Within scalar-relativistic ωB97M-V, an isolated pair of neutral Ar and Ge atoms (lowest electronic state found, relative to the separate atoms) (remark: not checked against measurements) is found to have an interaction energy at a separation of 0.5 Å of 1123.1 eV, an interaction energy at a separation of 0.6 Å of 608.8 eV, an interaction energy at a separation of 0.7 Å of 356.9 eV, an interaction energy at a separation of 0.8 Å of 225.3 eV, an interaction energy at a separation of 0.9 Å of 149.1 eV and an interaction energy at a separation of 1 Å of 100.7 eV. the reaction RhCl(PF3)2* → Rh(PF3)2* + Cl* on Rh(111) precovered with 10.2 Si per nm² (1.57 nm² cell) was studied in harmonic transition-state theory on RPBE//rev-vdW-DF2 (remark: an adsorbed state may be short-lived; it may split as it lands; no saddle, as the path falls straight to the products; may be too fast, as any rise to the separated fragments isn't counted), where its base-10 logarithm of the forward reaction rate constant in s⁻¹ at 200 °C equals 11.1, its base-10 logarithm of the forward reaction rate constant in s⁻¹ at 300 °C equals 11.3 and its base-10 logarithm of the forward reaction rate constant in s⁻¹ at 400 °C equals 11.4. Within TASK on r²SCAN geometries, InGaZnO4 (R3m) with Nb on 6.25% of the Zn sites (7.7×10²⁰ cm⁻³) (crystal with Ga and Zn in separate layers, periodic array of neutral dopants, at the undoped r2SCAN lattice, no spin-orbit coupling) (remark: not checked against measurements; dopant states pin the Fermi level, so the carrier count is an estimate) is found to have a mean energy of the second-lowest majority-spin Nb d level in the conduction band (above the valence band edge) of 5.92 eV, a bottom of the second-lowest majority-spin Nb d level in the conduction band (above the valence band edge) of 5.80 eV, a top of the second-lowest majority-spin Nb d level in the conduction band (above the valence band edge) of 6.05 eV, a filling of the second-lowest majority-spin Nb d level in the conduction band of 0.0 % and a share on Nb of the second-lowest majority-spin Nb d level in the conduction band of 51 %. Within DLPNO-CCSD(T)/CBS//B3LYP-D4 plus ωB97M-V/SMD solvation, the aqueous cleavage of the Si-Si bond of Si(SiH3)(CH3)(OH)-SiH3 (a cluster model of silicon with carbon) by F⁻ (plus 3 explicit H2O, etchant conc. 1 M, proceeding associatively) (remark: this method missed its lab check; the change with temperature is unreliable) is found to have a log10 of the pseudo-first-order Eyring rate constant per bond in s⁻¹ at 80 °C and 1 mol/L etchant of 1.6. an overlayer of CHC on Si-terminated C49-TiSi2(021) (a < c < b setting) (cell cross-section 1.36 nm^2) was studied in rev-vdW-DF2 (remark: not checked against measurements; the surface itself rearranges), where its average formation energy per adsorbate with respect to CH4 and H2 gases, 5.2 adsorbates/nm² equals 2.65 eV, its average formation energy per adsorbate with respect to CH4 and H2 gases, 7.4 adsorbates/nm² equals 2.83 eV, its average formation energy per adsorbate with respect to CH4 and H2 gases, 8.1 adsorbates/nm² equals 2.88 eV, its average formation energy per adsorbate with respect to CH4 and H2 gases, 8.8 adsorbates/nm² equals 2.95 eV, its average formation energy per adsorbate with respect to CH4 and H2 gases, 11.1 adsorbates/nm² equals 3.15 eV and its average formation energy per adsorbate with respect to CH4 and H2 gases, 14.7 adsorbates/nm² equals 3.57 eV. Within HSE06+rVV10 on r²SCAN+rVV10 geometries, single Li atom on free-standing monolayer 1H-MoSe2 with one Se of the top layer substituted by O (remark: not checked against measurements) is found to have an E_a for penetration of the sheet from above, from the landing site of 3.47 eV and a through-sheet diffusion barrier from below, starting at the landing site of 2.95 eV. Ni on Si's site paired with one Si vacancy in NiSi (Pnma) was studied in RPBE (remark: not checked against measurements; its lowest form is Ni vacancy plus 2 × Ni on Si's site), where its association energy for Ni vacancy and 2 × Ni on Si's site (energy cost of separating the pair) equals 1.44 eV. Within GGA-PBEsol, the step along [011] on the Al-ended (100) surface of ruthenium aluminide (Pm-3m) (unreconstructed, one layer high, from the vicinal (5 -1 1) surface with terraces 10.5 Å wide, second lowest-energy edge termination in PBEsol at midway chemical potentials, whose least coordinated atom is Al with 4 neighbours, with 1 more Al atom per period than the crystal and its terraces would have, for the Al atom with 4 neighbours within 3.09 Å) is found to have a z − z_bulk (z along the outward normal of the vicinal surface) of -0.28 Å and an average bond length change relative to bulk of -5.5 %. Mo6/Cu(111) (prior to any reaction with the substrate) was studied in GGA-PBEsol (remark: the same calculation in r2SCAN+rVV10 missed its lab check; a larger cell may hold a lower, longer shape; rests on an intact structure that is metastable against reacting with the surface), where its energy of the heaped or upright form less the flat-lying form equals 0.25 eV. the RuO2(OH) + OH dissociation channel of the isolated RuO2(OH)2 molecule was studied in CCSD(T)//ωB97X-D3(BJ) (remark: not checked against measurements; some of this molecule's thresholds have a large triples correction), where its D_0 equals 2.84 eV. Within rev-vdW-DF2, the reaction CCHCCHO* → CCHCCO* + H* on Ru(10-11) is found to have a C-H bond length in the transition state (breaking bond) of 1.35 Å, an imaginary frequency of the transition state (magnitude, rigid slab) of 128 cm⁻¹, a net charge on the adsorbate at the saddle point (Bader partitioning) of -1.05 e and a ZPVE correction to the forward barrier height of -0.11 eV. Within HISS, an O vacancy with added N near the interface of SiO2 on Si3N4 (in the amorphous Si3N4, 0.2 Å away from interface 1) (remark: one site in one model; not checked against measurements) is found to have an energy released on binding a free N atom, with the defect in charge state 0 both before and after of 5.10 eV and an energy released on binding a free N atom, with the Fermi level at mid-gap of amorphous Si3N4 of 5.88 eV.